Simulation summary

We ran transition-state theory on HSE06-D3(BJ)//r2SCAN+rVV10 on B2H6 adsorbed on methylated amorphous SiO2 with 2.8 Si-CH3/nm² and 1.4 OH/nm² (model of SiOCH) (A = 1.45 nm² per cell) (remark: not checked against measurements; one patch of a glass that a learned potential made; the slab may have a lower form) and found that its kB T² d ln k_des/dT for molecular desorption at 250 °C is 0.35 eV, its log10 of the rate coefficient for molecular desorption in s⁻¹ at 150 °C is 10.5, its log10 of the rate coefficient for molecular desorption in s⁻¹ at 250 °C is 11.3, its log10 of the rate coefficient for molecular desorption in s⁻¹ at 350 °C is 11.9 and its log10 of the rate coefficient for molecular desorption in s⁻¹ at 450 °C is 12.2. We ran transition-state theory on HSE06-D3(BJ)//r2SCAN+rVV10 on (1,3-cyclohexadiene)(p-cymene)ruthenium adsorbed on a-Si3N4 with 4.3 NH2/nm² and 4.3 NH/nm² (A = 1.16 nm² per cell) (remark: not checked against measurements; one patch of a glass that a learned potential made; the slab has a lower form) and found that its kB T² d ln k_des/dT for molecular desorption at 250 °C is 1.05 eV, its log10 of the rate coefficient for molecular desorption in s⁻¹ at 150 °C is 5.7, its log10 of the rate coefficient for molecular desorption in s⁻¹ at 250 °C is 8.2, its log10 of the rate coefficient for molecular desorption in s⁻¹ at 350 °C is 9.8 and its log10 of the rate coefficient for molecular desorption in s⁻¹ at 450 °C is 10.9.